r²SCAN+SOC gives a neutral Nb-on-Zn antisite in Nb2Rh9Zn [P4/mmm] (48-atom cell, from the pure elements) (remark: doubtful: it includes the strain energy of another functional's geometry) a defect formation energy of -1.63 eV.

r²SCAN+D3(BJ)-ATM predicts that a neutral yttrium vacancy (site 2 of 2) in Ga12AgY3 [P4/mmm] (supercell size: 32 atoms, reference: pure elements) (remark: doubtful: it includes the strain energy of another functional's geometry) has a defect formation energy of 3.02 eV.

r²SCAN predicts that a neutral copper vacancy (next to 4 Ag, 6 Cu and 2 Ti) in Cu4AgTi3 [Pmm2] (supercell size: 32 atoms, reference: pure elements) has a defect formation energy of 0.95 eV.

SCAN gives a neutral silicon vacancy (next to 9 Si, 4 Ti and 1 W) in WTi3Si8 [C222] (supercell size: 24 atoms, reference: pure elements) (remark: doubtful: it includes the strain energy of another functional's geometry) a defect formation energy of 1.93 eV.

PET-OMat-S (machine-learned potential) gives a neutral Al-on-Ni antisite (13-fold site) in RuPtNi2Al2 [P4mm] (24-atom cell, from the pure elements) a defect formation energy of -0.41 eV.

r²SCAN+D3(BJ)-ATM gives neutral hydrogen in an interstitial position in VO [P4/nmm] (O-rich environment, 32 atoms per supercell) (remark: doubtful: the cells may differ in a second way, such as a distortion that only some of them made, so their differences needn't come from the stated change) a defect formation energy of 0.03 eV.

HSE06 gives a neutral sulfur antisite on the tellurium site in PtZrS3Te [P3m1] (supercell size: 24 atoms, reference: pure elements) (remark: doubtful: it includes the strain energy of another functional's geometry) a defect formation energy of -0.27 eV.

BEEF-vdW predicts that a neutral antimony vacancy in Zr5Sb3P [P6_3/mcm] (supercell size: 36 atoms, reference: pure elements) (remark: doubtful: it includes the strain energy of another functional's geometry) has a defect formation energy of 3.00 eV.

r²SCAN gives a neutral scandium vacancy (next to 5 Al, 7 Fe and 4 Sc) in AlFeSc [Amm2] (supercell size: 36 atoms, reference: pure elements) a defect formation energy of 3.05 eV.

SevenNet-l3i5 (machine-learned potential) predicts that a neutral sulfur vacancy (site 3 of 4) in ordered CdS0.5Te0.5 [R3m] (supercell size: 48 atoms, reference: pure elements) has a defect formation energy of 2.36 eV.

SevenNet-l3i5 (machine-learned potential) predicts that a neutral hydrogen vacancy (next to 6 H and 3 Lu) in LuH3 [P-3c1] (H-rich environment, 24 atoms per supercell) has a defect formation energy of 0.75 eV.

r²SCAN predicts that a neutral B vacancy in Ba2MgB2S6 [C2/m] (33-atom cell, from the pure elements) has a defect formation energy of 3.47 eV.

HSE06 predicts that a neutral Ge vacancy in La2GeMoO8 [I-4] (48-atom cell, from the pure elements) (remark: doubtful: it includes the strain energy of another functional's geometry) has a defect formation energy of 11.39 eV.

optPBE-vdW gives a neutral indium antisite on the scandium site in In3Ru2Sc3 [P31m] (supercell size: 24 atoms, reference: pure elements) (remark: doubtful: it includes the strain energy of another functional's geometry) a defect formation energy of 1.45 eV.

N12 predicts that a neutral phosphorus vacancy in ordered MoAs0.5P0.5 [P-6m2] (supercell size: 36 atoms, reference: pure elements) (remark: doubtful: it includes the strain energy of another functional's geometry) has a defect formation energy of 4.16 eV.

PET-OMAD-S (machine-learned potential) gives a neutral bismuth antisite on the germanium site in Y4GeBi2Te [P2/m] (supercell size: 32 atoms, reference: pure elements) a defect formation energy of -0.20 eV.

LDA gives a neutral silicon vacancy (site 3 of 7) in GeSi13 [P1] (Ge-rich environment, 42 atoms per supercell) (remark: doubtful: it includes the strain energy of another functional's geometry) a defect formation energy of 3.80 eV.

r²SCAN predicts that a neutral palladium vacancy in Pd3Ba4 [I-43d] (Ba-rich environment, 28 atoms per supercell) has a defect formation energy of -0.16 eV.

HSE06 gives a neutral arsenic vacancy (site 3 of 3) in GaIn4As3Sb2 [Cm] (supercell size: 30 atoms, reference: pure elements) (remark: doubtful: it includes the strain energy of another functional's geometry) a defect formation energy of 2.82 eV.

r²SCAN predicts that a neutral ruthenium vacancy in NiCo2Ru [P4/mmm] (supercell size: 32 atoms, reference: pure elements) has a defect formation energy of 1.68 eV.

PBEsol predicts that a neutral tungsten antisite on the chromium site in CrWB [Immm] (supercell size: 30 atoms, reference: pure elements) has a defect formation energy of 1.08 eV.

MACE-MPA-0 (machine-learned potential) gives the neutral rubidium self-interstitial in PdRb2Cl3I [Amm2] (supercell size: 28 atoms, reference: pure elements) a defect formation energy of -2.03 eV.

PBEsol predicts that a neutral silicon antisite on the chromium site in CrSi2 [Fddd] (Si-rich environment, 36 atoms per supercell) has a defect formation energy of 3.27 eV.

MACE-MPA-0+D3(BJ) (machine-learned potential) gives a neutral silicon vacancy in ordered Ge0.75Si0.25C [P-6m2] (supercell size: 32 atoms, reference: pure elements) a defect formation energy of 6.15 eV.